Calculated properties

[r2SCAN+U] W5O11(PO4)2 (space group P21): electrons per atom (filled shells, W 5d) = 3.1, band centre from the Fermi level (filled shells, W 5d) = -6.46 eV, electrons per atom (filled shells, P 3p) = 1.0, band centre from the Fermi level (filled shells, P 3p) = -7.68 eV, electrons per atom (filled shells, O 2p) = 4.9, band centre from the Fermi level (filled shells, O 2p) = -5.22 eV
[DFT-r2SCAN] orthorhombic La4Ni3Au (space group Pmm2): electrons per atom (filled shells, La 5d) = 2.3, band centre from the Fermi level (filled shells, La 5d) = -1.93 eV, electrons per atom (filled shells, La 4f) = 0.2, band centre from the Fermi level (filled shells, La 4f) = -1.57 eV, electrons per atom (filled shells, Ni 3d) = 8.9, band centre from the Fermi level (filled shells, Ni 3d) = -1.75 eV
[DFT-r2SCAN] Ag5MgS4 (space group Immm): electrons per atom (filled shells, Ag 4d) = 9.8, band centre from the Fermi level (filled shells, Ag 4d) = -3.89 eV, electrons per atom (filled shells, S 3p) = 5.0, band centre from the Fermi level (filled shells, S 3p) = -3.10 eV
[DFT-r2SCAN] orthorhombic Dy6Ni2Sn (space group Immm): electrons per atom (filled shells, Dy 5d) = 2.1, band centre from the Fermi level (filled shells, Dy 5d) = -1.68 eV, electrons per atom (filled shells, Ni 3d) = 8.8, band centre from the Fermi level (filled shells, Ni 3d) = -2.14 eV, electrons per atom (filled shells, Sn 5s) = 1.4, band centre from the Fermi level (filled shells, Sn 5s) = -7.81 eV
[DFT-r2SCAN] hexagonal Ni2Cu3In (space group P6/mmm): electrons per atom (filled shells, In 5p) = 2.4, band centre from the Fermi level (filled shells, In 5p) = -3.74 eV
[DFT-r2SCAN] orthorhombic CuNiSnS4 (space group Imma): electrons per atom (filled shells, Cu 3d) = 9.6, band centre from the Fermi level (filled shells, Cu 3d) = -2.21 eV, electrons per atom (filled shells, Ni 3d) = 8.5, band centre from the Fermi level (filled shells, Ni 3d) = -2.71 eV, electrons per atom (filled shells, Sn 5s) = 1.2, band centre from the Fermi level (filled shells, Sn 5s) = -8.60 eV
[DFT-r2SCAN] tetragonal Zr3Au4Sn4 (space group I-42m): electrons per atom (filled shells, Zr 4d) = 3.0, band centre from the valence band top (filled shells, Zr 4d) = -2.41 eV, electrons per atom (filled shells, Au 5d) = 9.5, band centre from the valence band top (filled shells, Au 5d) = -5.52 eV, electrons per atom (filled shells, Sn 5s) = 1.5, band centre from the valence band top (filled shells, Sn 5s) = -7.49 eV
[DFT-r2SCAN] monoclinic Ba3PdSn3 (space group C2/m): electrons per atom (filled shells, Ba 5p) = 6.0, band centre from the Fermi level (filled shells, Ba 5p) = -13.96 eV, electrons per atom (filled shells, Pd 4d) = 9.5, band centre from the Fermi level (filled shells, Pd 4d) = -2.65 eV, electrons per atom (filled shells, Sn 5s) = 1.6, band centre from the Fermi level (filled shells, Sn 5s) = -6.95 eV
[DFT-r2SCAN] tetragonal CaY3Zn2 (space group P4/mmm): electrons per atom (filled shells, Y 4d) = 2.4, band centre from the Fermi level (filled shells, Y 4d) = -1.35 eV, electrons per atom (filled shells, Zn 3d) = 9.9, band centre from the Fermi level (filled shells, Zn 3d) = -7.16 eV
[DFT-r2SCAN] orthorhombic Mn3Fe5 (space group Pmm2): electrons per atom (filled shells, Mn 3d) = 5.7, band centre from the Fermi level (filled shells, Mn 3d) = -2.74 eV, electrons per atom (filled shells, Fe 3d) = 6.8, band centre from the Fermi level (filled shells, Fe 3d) = -2.37 eV
[r2SCAN+U] monoclinic LiBa4Pu3O12 (space group C2/m): electrons per atom (filled shells, Ba 5p) = 5.9, band centre from the valence band top (filled shells, Ba 5p) = -11.95 eV, electrons per atom (filled shells, Pu 6d) = 1.6, band centre from the valence band top (filled shells, Pu 6d) = -3.74 eV, electrons per atom (filled shells, Pu 5f) = 4.8, band centre from the valence band top (filled shells, Pu 5f) = -1.83 eV
[DFT-r2SCAN] cubic ordered ScSe0.25S0.75 (space group Pm-3m): electrons per atom (filled shells, Sc 3d) = 2.0, band centre from the Fermi level (filled shells, Sc 3d) = -3.55 eV, electrons per atom (filled shells, Se 4p) = 4.7, band centre from the Fermi level (filled shells, Se 4p) = -5.61 eV, electrons per atom (filled shells, S 3p) = 4.8, band centre from the Fermi level (filled shells, S 3p) = -5.61 eV
[DFT-r2SCAN] orthorhombic La3Pt2Zn2Ge4 (space group Immm): electrons per atom (filled shells, La 5d) = 2.1, band centre from the Fermi level (filled shells, La 5d) = -2.71 eV, electrons per atom (filled shells, La 4f) = 0.2, band centre from the Fermi level (filled shells, La 4f) = -1.77 eV, electrons per atom (filled shells, Pt 5d) = 9.0, band centre from the Fermi level (filled shells, Pt 5d) = -3.52 eV
[DFT-r2SCAN] rhombohedral Ca3Ni6Pd2Pt (space group R-3m): electrons per atom (filled shells, Ni 3d) = 8.9, band centre from the Fermi level (filled shells, Ni 3d) = -1.63 eV, electrons per atom (filled shells, Pd 4d) = 9.5, band centre from the Fermi level (filled shells, Pd 4d) = -3.09 eV, electrons per atom (filled shells, Pt 5d) = 9.2, band centre from the Fermi level (filled shells, Pt 5d) = -3.57 eV
[DFT-r2SCAN] Nb3Mo5 (space group Im-3m): electrons per atom (filled shells, Nb 4d) = 4.1, band centre from the Fermi level (filled shells, Nb 4d) = -2.27 eV, electrons per atom (filled shells, Mo 4d) = 5.2, band centre from the Fermi level (filled shells, Mo 4d) = -2.27 eV
[DFT-r2SCAN] tetragonal MnAl3 (space group P42/mnm): electrons per atom (filled shells, Mn 3d) = 6.1, band centre from the Fermi level (filled shells, Mn 3d) = -2.07 eV, electrons per atom (filled shells, Al 3p) = 2.1, band centre from the Fermi level (filled shells, Al 3p) = -3.65 eV
[r2SCAN+rVV10] triclinic C18H14CuN8 (space group P-1): electrons per atom (filled shells, H 1s) = 0.7, band centre from the valence band top (filled shells, H 1s) = -5.86 eV
[DFT-r2SCAN] tetragonal Ca3Pd5Zn2 (space group P4/mbm): electrons per atom (filled shells, Pd 4d) = 9.6, band centre from the Fermi level (filled shells, Pd 4d) = -2.89 eV, electrons per atom (filled shells, Zn 3d) = 10, band centre from the Fermi level (filled shells, Zn 3d) = -7.49 eV
[DFT-r2SCAN] ScCo2B6 (space group Immm): electrons per atom (filled shells, Sc 3d) = 1.8, band centre from the Fermi level (filled shells, Sc 3d) = -3.70 eV, electrons per atom (filled shells, Co 3d) = 7.8, band centre from the Fermi level (filled shells, Co 3d) = -2.86 eV, electrons per atom (filled shells, B 2p) = 2.6, band centre from the Fermi level (filled shells, B 2p) = -5.70 eV
[DFT-r2SCAN] hexagonal Rb6MgO4 (space group P63mc): electrons per atom (filled shells, Rb 4p) = 6.0, band centre from the valence band top (filled shells, Rb 4p) = -11.10 eV, electrons per atom (filled shells, O 2p) = 5.5, band centre from the valence band top (filled shells, O 2p) = -0.66 eV
[r2SCAN+rVV10] hexagonal BaAgSb (space group P-6m2): electrons per atom (filled shells, Sb 5p) = 4.6, band centre from the valence band top (filled shells, Sb 5p) = -2.35 eV
[r2SCAN+U] monoclinic VO2 (space group P21/c): electrons per atom (filled shells, V 3d) = 2.9, band centre from the valence band top (filled shells, V 3d) = -3.47 eV, electrons per atom (filled shells, O 2p) = 4.9, band centre from the valence band top (filled shells, O 2p) = -3.85 eV
[DFT-r2SCAN] trigonal FeCo2 (space group P-3m1): electrons per atom (filled shells, Fe 3d) = 6.7, band centre from the Fermi level (filled shells, Fe 3d) = -3.35 eV, electrons per atom (filled shells, Co 3d) = 7.7, band centre from the Fermi level (filled shells, Co 3d) = -3.13 eV
[DFT-r2SCAN] tetragonal La2Pt3GaSn4 (space group P-4m2): electrons per atom (filled shells, Sn 5p) = 2.7, band centre from the Fermi level (filled shells, Sn 5p) = -3.51 eV
[DFT-r2SCAN] hexagonal EuCoOS (space group P63mc): electrons per atom (filled shells, O 2p) = 4.9, band centre from the Fermi level (filled shells, O 2p) = -4.72 eV, electrons per atom (filled shells, S 3p) = 4.8, band centre from the Fermi level (filled shells, S 3p) = -4.53 eV
[DFT-r2SCAN] monoclinic Li4ZnSe3 (space group Cc): electrons per atom (filled shells, Zn 3d) = 10, band centre from the valence band top (filled shells, Zn 3d) = -6.29 eV, electrons per atom (filled shells, Se 4p) = 5.3, band centre from the valence band top (filled shells, Se 4p) = -1.63 eV
[DFT-r2SCAN] cubic MgHfCoRh (space group F-43m): electrons per atom (filled shells, Hf 5d) = 3.2, band centre from the Fermi level (filled shells, Hf 5d) = -2.49 eV, electrons per atom (filled shells, Co 3d) = 8.0, band centre from the Fermi level (filled shells, Co 3d) = -1.62 eV, electrons per atom (filled shells, Rh 4d) = 8.5, band centre from the Fermi level (filled shells, Rh 4d) = -2.85 eV
[DFT-r2SCAN] monoclinic La6C3F2 (space group C2/m): electrons per atom (filled shells, La 5d) = 1.9, band centre from the Fermi level (filled shells, La 5d) = -2.05 eV, electrons per atom (filled shells, La 4f) = 0.2, band centre from the Fermi level (filled shells, La 4f) = -2.02 eV, electrons per atom (filled shells, C 2p) = 3.0, band centre from the Fermi level (filled shells, C 2p) = -1.70 eV
[DFT-r2SCAN] hexagonal Zr3PtCu2Al3 (space group P-62m): electrons per atom (filled shells, Al 3p) = 2.5, band centre from the Fermi level (filled shells, Al 3p) = -2.98 eV
[DFT-r2SCAN] monoclinic MgIn2Ga3 (space group C2/c): electrons per atom (filled shells, Ga 4p) = 2.0, band centre from the Fermi level (filled shells, Ga 4p) = -3.58 eV
[DFT-r2SCAN] hexagonal Y2NiSi3 (space group P6/mmm): electrons per atom (filled shells, Y 4d) = 2.2, band centre from the Fermi level (filled shells, Y 4d) = -2.62 eV, electrons per atom (filled shells, Ni 3d) = 8.9, band centre from the Fermi level (filled shells, Ni 3d) = -2.22 eV, electrons per atom (filled shells, Si 3p) = 3.0, band centre from the Fermi level (filled shells, Si 3p) = -3.55 eV
[DFT-r2SCAN] tetragonal TlRa2BiO6 (space group I4/m): electrons per atom (filled shells, Tl 6s) = 0.8, band centre from the valence band top (filled shells, Tl 6s) = -5.41 eV, electrons per atom (filled shells, Tl 6p) = 0.8, band centre from the valence band top (filled shells, Tl 6p) = -3.18 eV, electrons per atom (filled shells, Bi 6s) = 1.0, band centre from the valence band top (filled shells, Bi 6s) = -8.49 eV